Calculated properties

Task: estimate the PBEsol result for In4PAs2Sb [Cm] (remark: doubtful).
Answer: Debye temperature (elastic) 232.9 K